Computed values

We ran PBE0-D3(BJ)//ωB97X-D3(BJ) on the loss of OH from IrCl₂(OH) to give IrCl₂ in the gas phase (remark: not checked against measurements; a ground state's spin is unsure) and found that its bond dissociation energy (BDE) at 0 K is 2.58 eV.
We ran PBE0-D3(BJ)//ωB97X-D3(BJ) on the loss of OH from SiF₃(OH) to give SiF₃ in the gas phase (remark: not checked against measurements) and found that its bond dissociation energy (BDE) at 0 K is 5.70 eV.
When the gas-phase dissociation PCl2(NHtBu) → PCl(NHtBu) + Cl is calculated with ωB97M-V//ωB97X-D3(BJ) (remark: not checked against measurements), the bond dissociation energy (BDE) at 0 K is 3.54 eV.
We ran PBE0-D3(BJ)//ωB97X-D3(BJ) on the gas-phase dissociation ZrMe3 → ZrMe2 + CH3 (remark: not checked against measurements; a ground state's spin is unsure) and found that its bond dissociation energy (BDE) at 0 K is 3.10 eV.
We ran CCSD(T)//ωB97X-D3(BJ) on the gas-phase dissociation NiOI → NiO + I (remark: not checked against measurements) and found that its bond dissociation energy (BDE) at 0 K is 2.07 eV.
We ran ωB97M-V//ωB97X-D3(BJ) on the gas-phase dissociation RuF(NH2) → RuF + NH2 (remark: not checked against measurements) and found that its bond dissociation energy (BDE) at 0 K is 3.20 eV.
When the gas-phase dissociation SnF(OH)3 → Sn(OH)3 + F is calculated with ωB97M-V//ωB97X-D3(BJ) (remark: not checked against measurements), the bond dissociation energy (BDE) at 0 K is 4.80 eV.
We ran r2SCAN-D4//ωB97X-D3(BJ) on Br atom loss from gaseous ZrBr₂ to form ZrBr (remark: not checked against measurements; a ground state's spin is unsure) and found that its bond dissociation energy (BDE) at 0 K is 4.64 eV.
We ran r2SCAN-D4//ωB97X-D3(BJ) on F atom loss from gaseous ReF₆ to form ReF₅ (remark: not checked against measurements) and found that its bond dissociation energy (BDE) at 0 K is 4.46 eV.
When the gas-phase dissociation CoF(CO) → Co(CO) + F is calculated with r2SCAN-D4//ωB97X-D3(BJ) (remark: not checked against measurements), the bond dissociation energy (BDE) at 0 K is 5.57 eV.
We ran ωB97M-V//ωB97X-D3(BJ) on the loss of CH₃ from CH₃CHF to give CHF in the gas phase (parent molecule: 1-fluoroethyl radical) (remark: not checked against measurements) and found that its bond dissociation energy (BDE) at 0 K is 3.75 eV.
When the gas-phase dissociation Ni(CNMe) → Ni + CNMe (CNMe: methyl isocyanide) is calculated with PBE0-D3(BJ)//ωB97X-D3(BJ) (remark: not checked against measurements; the double hybrid and the other functionals disagree), the bond dissociation energy (BDE) at 0 K is 1.32 eV.
We ran r2SCAN-D4//ωB97X-D3(BJ) on the gas-phase dissociation HfCl4(SMe2) → HfCl3(SMe2) + Cl (remark: not checked against measurements) and found that its bond dissociation energy (BDE) at 0 K is 5.10 eV.
We ran PBE0-D3(BJ)//ωB97X-D3(BJ) on the gas-phase dissociation GeCl(NMe2) → Ge(NMe2) + Cl (remark: not checked against measurements) and found that its bond dissociation energy (BDE) at 0 K is 4.18 eV.
When the gas-phase dissociation ZnMe(OAc) → ZnMe + OAc is calculated with r2SCAN-D4//ωB97X-D3(BJ) (remark: not checked against measurements), the bond dissociation energy (BDE) at 0 K is 4.19 eV.
When the gas-phase dissociation AlH3(NCMe) → AlH2(NCMe) + H (NCMe: acetonitrile) is calculated with B2GP-PLYP-D3(BJ)//ωB97X-D3(BJ) (remark: not checked against measurements), the bond dissociation energy (BDE) at 0 K is 3.37 eV.